First-principles data

[DFT-HSE06] In3P2SI (space group Pmn21, no. 31): calculated lowest direct bandgap = 1.04 eV
[DFT-HSE06] Ra2AsBr (space group R-3m, no. 166): calculated lowest direct bandgap = 1.84 eV
[DFT-HSE06] Y2Br3 (space group C2/m): calculated lowest direct bandgap = 1.26 eV
[DFT-HSE06] CsBrF2 (space group P4/mmm): calculated lowest direct bandgap = 4.17 eV
[DFT-HSE06] KNaO (space group P4/nmm): calculated lowest direct bandgap = 3.94 eV
[DFT-HSE06] SrYCuSe3 (space group Cmcm, no. 63): calculated lowest direct bandgap = 2.16 eV
[r2SCAN+rVV10] Na2ZnBr4 (space group I-42m): calculated lowest direct bandgap = 4.35 eV
[DFT-HSE06] K2AgNbO4 (space group Amm2, no. 38): calculated lowest direct bandgap = 3.49 eV